Calculated properties

When Re at the coincidence interface of Cu(111) with Ru(0001) (one solute atom per 0.72 nm², matched at 13:12 surface cells, rotated by 16.1°, Ru strained by -2.7% and -2.7%) is calculated with GGA-PBEsol (remark: not checked against measurements; an idealized interface, with no sites tried inside the Ru), the minimum segregation energy over all sites, relative to a substitutional site in bulk Cu (negative if bound) is -1.09 eV.